DFT results

[r²SCAN+rVV10] RbHI (C2/m, #12): hole mass (at 6° from the normal to the ab plane) = 1.0 m_e, hole mass (along b) = 4.8 m_e, hole mass (at 6° from a) = 5.9 m_e
[r²SCAN+U+rVV10] Cs3Mn2Br2Cl5 (I4/mmm, #139): hole mass (in the ab plane) = 6.7 m_e, hole mass (along c) = 2.9 m_e
[r2SCAN meta-GGA] KBa2LaF8 (I-4m2, #119): hole mass (in the ab plane) = 10 m_e
[r2SCAN meta-GGA] K3EuSb2O6 (P-3m1, #164): hole mass (in the ab plane) = 3.8 m_e, hole mass (along c) = 5.0 m_e
[r²SCAN+rVV10] Li2(OH)Cl (P4mm): hole mass (in the ab plane) = 2.1 m_e, hole mass (along c) = 1.9 m_e
[r2SCAN meta-GGA] LiAgSe (Pmn2_1, #31): hole mass (along a) = 0.16 m_e, hole mass (along b) = 0.60 m_e, hole mass (along c) = 2.2 m_e
[r2SCAN meta-GGA] Li2CrTi2S6 (C2/m, #12): hole mass (along b) = 0.70 m_e, hole mass (at 8° from a) = 8.4 m_e, hole mass (at 8° from the normal to the ab plane) = 48 m_e
[r2SCAN meta-GGA] KMgRhF6 (Imma): hole mass (along b) = 1.9 m_e, hole mass (along c) = 41 m_e
[r²SCAN+rVV10] CH3Cl3Te (P2_1/c, #14): hole mass (at 8° from the normal to the ab plane) = 2.0 m_e, hole mass (along b) = 3.9 m_e, hole mass (at 8° from a) = 5.7 m_e
[r²SCAN+U+rVV10] Rb4MnBr7 (C2/m, #12): hole mass (at 14° from the normal to the bc plane) = 2.1 m_e, hole mass (along b) = 20 m_e, hole mass (at 14° from c) = 24 m_e
[r²SCAN+rVV10] PbVO3Cl (Pnma): hole mass (along c) = 2.3 m_e, hole mass (along a) = 3.3 m_e, hole mass (along b) = 3.5 m_e
[r²SCAN+rVV10] Zn(NH3)CO3 (Pna2_1, #33): hole mass (along b) = 3.3 m_e, hole mass (along a) = 5.8 m_e, hole mass (along c) = 6.6 m_e
[r2SCAN meta-GGA] CuScSe2 (C2/m, #12): hole mass (at 7° from the normal to the ab plane) = 0.41 m_e, hole mass (at 7° from a) = 0.60 m_e, hole mass (along b) = 1.1 m_e
[r2SCAN meta-GGA] Na2MgCdCl6 (R3, #146): hole mass (in the ab plane) = 6.6 m_e, hole mass (along c) = 3.0 m_e
[r2SCAN meta-GGA] BaTiOF4 (Pbcm, #57): hole mass (along c) = 1.1 m_e, hole mass (along b) = 7.6 m_e, hole mass (along a) = 22 m_e
[r²SCAN+rVV10] C16H48Si8 (P-1, #2): hole mass (at 19° from the normal to the ab plane) = 6.8 m_e, hole mass (at 10° from a) = 13 m_e, hole mass (at 25° from [1−1−1]) = 46 m_e
[r2SCAN meta-GGA] SnTa2O6 (C2/m): hole mass (at 7° from c) = 1.1 m_e, hole mass (along b) = 2.4 m_e, hole mass (at 7° from the normal to the bc plane) = 4.0 m_e
[r2SCAN meta-GGA] SrBi2Mo4O16 (C2/c, #15): hole mass (along a) = 1.2 m_e, hole mass (along b) = 3.2 m_e, hole mass (along c) = 21 m_e
[r²SCAN+rVV10] Rb2UO2Se2 (C2/m): hole mass (at 3° from c) = 2.8 m_e, hole mass (at 3° from the normal to the bc plane) = 5.4 m_e, hole mass (along b) = 5.5 m_e
[r²SCAN+rVV10] C4H6N4O4 (P-1, #2): hole mass (at 4° from [01−1]) = 1.4 m_e, hole mass (at 18° from a) = 3.8 m_e, hole mass (at 20° from [1−1−1]) = 12 m_e
[r²SCAN+rVV10] FrH2Cl3 (C2/c, #15): hole mass (normal to the ab plane) = 2.0 m_e, hole mass (along a) = 6.3 m_e, hole mass (along b) = 6.4 m_e
[r²SCAN+rVV10] C13H14N4O4 (P-1, #2): hole mass (at 10° from [110]) = 5.6 m_e, hole mass (at 14° from [1−10]) = 8.9 m_e
[r²SCAN+U] NaLuFeO3 (Cmcm, #63): hole mass (along a) = 32 m_e
[r2SCAN meta-GGA] BaU2S5 (P2_1/c, #14): hole mass (along a) = 5.7 m_e, hole mass (along b) = 11 m_e, hole mass (along c) = 38 m_e
[r2SCAN meta-GGA] KNaMgO2 (C2/c, #15): hole mass (along b) = 4.9 m_e, hole mass (at 8° from a) = 5.9 m_e, hole mass (at 8° from the normal to the ab plane) = 8.2 m_e
[r2SCAN meta-GGA] Na3MnRh2S6 (C2/m, #12): hole mass (along a) = 1.4 m_e, hole mass (along b) = 5.1 m_e, hole mass (normal to the ab plane) = 14 m_e
[r2SCAN meta-GGA] KSr2Ta3O10 (P4/mmm): hole mass (in the ab plane) = 2.4 m_e, hole mass (along c) = 21 m_e
[r²SCAN+rVV10] Cs3TaS4 (Pnma): hole mass (along a) = 7.5 m_e, hole mass (along b) = 7.8 m_e, hole mass (along c) = 46 m_e
[r²SCAN+rVV10] Ba(O2)5 (P4/mmm, #123): hole mass (in the ab plane) = 2.1 m_e
[r2SCAN meta-GGA] AcIn(PO4)2 (P-3, #147): hole mass (in the ab plane) = 2.4 m_e, hole mass (along c) = 2.1 m_e
[r2SCAN meta-GGA] BaCu2(PO4)2·H2O (P2_12_12_1, #19): hole mass (along b) = 23 m_e
[r2SCAN meta-GGA] K2NpTa3O12 (R-3m): hole mass (in the ab plane) = 4.4 m_e, hole mass (along c) = 1.6 m_e